crystal, system, functional, remark, "band shift ΔE in cation layer 1 (defective minus pristine, Fermi levels aligned) [eV]", "band shift ΔE in cation layer 2 (defective minus pristine, Fermi levels aligned) [eV]", "band shift ΔE in cation layer 3 (defective minus pristine, Fermi levels aligned) [eV]", "band shift ΔE in cation layer 4 (defective minus pristine, Fermi levels aligned) [eV]", "band shift ΔE in cation layer 5 (defective minus pristine, Fermi levels aligned) [eV]", "band shift ΔE in cation layer 6 (defective minus pristine, Fermi levels aligned) [eV]"
polar Pca2_1 Hf₀.₅Zr₀.₅O₂(001) slab between the (110) faces of two palladium electrodes shorted together, "8 cation planes thick, ordered alloy, fcc Pd strained to fit the film, abrupt single-domain model, polarization counted from cubic fluorite, polarized from bottom to top, with one O moved from the film's outermost layer into the electrode at the top interface, one per 79 Å², neutral cell, planes counted from the interface that the polarization points away from", r2SCAN+rVV10, not checked against measurements; an electrode reconstructed; the defect may be spread over several sites, -0.17, -0.24, -0.33, -0.41, -0.48, -0.53
"shorted FeCAP made of (001)-oriented Pca21 Hf₀.₅Zr₀.₅O₂ and (0001)-oriented, titanium-terminated TiB₂ electrodes", "8 cation planes thick, ordered alloy, AlB2-type TiB2 strained to fit the film, abrupt single-domain model, polarization counted from cubic fluorite, polarized from bottom to top, with one O moved from the film's outermost layer into the electrode at the bottom interface, one per 79 Å², neutral cell, planes counted from the interface that the polarization points away from", r2SCAN+rVV10, not checked against measurements, 0.11, 0.03, 0.03, 0.02, 0.01, 0.00